Calculations on the (01-12) surface of Lu2CuAgPb2 (#156) with r2SCAN yield a non-dissociative CH4 adsorption energy with the r2SCAN functional of -0.22 eV.